Simulation summary

the reaction MoO(OH)* → MoO* + OH* on Mo(111) | rev-vdW-DF2 (remark: this method puts whole depositions too far uphill) | ΔEr (each adsorbed species calculated separately) 0.38 eV
a-Si3N4 slab terminated by NH2 (4.3 nm⁻²) and NH (4.3 nm⁻²), reaction Ru(tmm)(CO)3 → Ru(tmm)(CO)2* + CO (Ru(tmm)(CO)3 = tricarbonyl(trimethylenemethane)ruthenium) at a full inhibitor layer of trichloro(propyl)silane (bound by Si(nPr)Cl3 + H* → SiC3H7Cl2* + HCl; 2.6 per nm²), 1.16 nm² supercell | optB88-vdW//r²SCAN+rVV10 (remark: not checked against measurements; its edge-sharing tetrahedra may be unusually reactive; one patch of a glass that a learned potential made; the slab has a lower form) | reaction energy to the adsorbed products, relative to the separated reactants 0.95 eV | net reaction energy with reactants and products at infinite separation 1.18 eV
Al(CH3)2ClI* → Al(CH3)ClI* + CH3* step on the Al-terminated (110) facet of γ-TiAl | RPBE//rev-vdW-DF2 (remark: this method puts whole depositions too far uphill) | ΔEr (each adsorbed species calculated separately) -0.08 eV
surface-fluorinated rutile SnO2(110) with F coverages of 4.7 nm⁻² (terminal) and 4.7 nm⁻² (bridging), etch step *SnF + *O + HF(g) + H2O(g) → *SnF-F + *O-H + H2O(g) (HF splitting its H-F bond over SnF and O, with H2O as the proton's relay), 1.29 nm² surface cell | RPBE//r²SCAN+rVV10 (remark: not checked against measurements; other bonds change too; sensitive to the slab's thickness) | E_rxn at the best site found, isolated reactants to isolated products 1.91 eV
elementary step Al(CH3)* → Al* + CH3* on the (111) surface of nickel | RPBE//rev-vdW-DF2 (remark: this method puts whole depositions too far uphill) | ΔEr (each adsorbed species calculated separately) 1.10 eV
a-Ta2O5 (4.7 OH/nm²), reaction Ru(tmm)(CO)3 → Ru(tmm)(CO)2* + CO (Ru(tmm)(CO)3 = tricarbonyl(trimethylenemethane)ruthenium) at a full inhibitor layer of ethanol (bound by EtOH + OH* → C2H5O* + H2O; 4.7 per nm²), less one molecule per cell,, 1.27 nm² supercell | optB88-vdW//r²SCAN+rVV10 (remark: not checked against measurements; one patch of a glass that a learned potential made; the slab has a lower form) | reaction energy to the adsorbed products, relative to the separated reactants 1.05 eV | net reaction energy with reactants and products at infinite separation 1.19 eV
the reaction Al(iPr-amd)Cl2* → AlCl2* + iPr-amd* on Al/Co-terminated CoAl(110), iPr-amd: N,N'-diisopropylacetamidinate | r²SCAN+rVV10//rev-vdW-DF2 (remark: this method puts whole depositions too far uphill; the program warned about an electronic state; the slab's lower magnetic state isn't used) | ΔEr (each adsorbed species calculated separately) -0.11 eV
pristine Co(0001) surface, reaction MoCl5 → MoCl4* + Cl* (dissociative adsorption), 0.84 nm² surface cell | RPBE//r²SCAN+rVV10 (remark: not checked against measurements) | reaction energy relative to the separated reactants, product at the best site found -2.27 eV
surface step CH2C(C)C(C)CH2O* + O* → CH2C(C)C(C)CHO* + OH* on the (0001) face of ruthenium | r²SCAN+rVV10//rev-vdW-DF2 (remark: not checked against measurements) | ΔEr (each adsorbed species calculated separately) 0.44 eV
OH-covered wurtzite CoO(0001) (5.7 bridging OH/nm²) as a model for the native oxide on Co, reaction [C2H3O2]* + Hf(NMe2)4 → NMe2* + [C2H3O2]Hf(NMe2)3* (Hf(NMe2)4 = tetrakis(dimethylamido)hafnium) at a full inhibitor layer of acetic acid (bound by AcOH + OH* → C2H3O2* + H2O; 5.7 per nm²), 1.40 nm² supercell | r²SCAN+rVV10 (remark: not checked against measurements) | reaction energy to the adsorbed products, relative to the separated reactants 0.05 eV
the reaction (Cp)* → cyclo[CCHCHCHCH]* + H* on N-terminated ε-TaN(10-11) | optB88-vdW//rev-vdW-DF2 (remark: not checked against measurements) | ΔEr (each adsorbed species calculated separately) -0.82 eV
CH2N* → HCN* + H* on N/Ti-terminated TiN(100) | optB88-vdW//rev-vdW-DF2 (remark: not checked against measurements) | ΔEr (each adsorbed species calculated separately) 0.90 eV